HgCd2S3 (Cc) by HSE06+SOC → ratio of electrical conductivity to relaxation time along the highest-conductivity axis at 900 K without doping 0.00059 ×10¹⁸ per Ω m s, σ2/τ (undoped, 900 K) 0.00058 ×10¹⁸ per Ω m s, smallest principal value of intrinsic σ/τ at 900 K 0.00058 ×10¹⁸ per Ω m s
O7Ti2Zn3 (Cmc21, no. 36) by r²SCAN (remark: signs depend on the cell's orientation) → piezoelectric stress coefficient e15 0.59 C/m², piezoelectric stress coefficient e24 4.02 C/m², piezoelectric stress coefficient e31 0.29 C/m², piezoelectric stress coefficient e32 3.67 C/m², piezoelectric stress coefficient e33 5.50 C/m²
B4HoMo (Pbam, no. 55) by r²SCAN → ε∞ 30.5, phonon contribution to the static permittivity 5.95, refractive index (RI) 5.53, optical birefringence 0.494, reflectance in the transparent region below the gap 0.481, electronic polarizability 13.6 Å³ per formula unit
ClPoSb (P63mc, no. 186) by r²SCAN+rVV10 → centroid of the Sb-projected phonon DOS 103 cm^-1, centroid of the Po-projected phonon DOS 77 cm^-1, centroid of the Cl-projected phonon DOS 106 cm^-1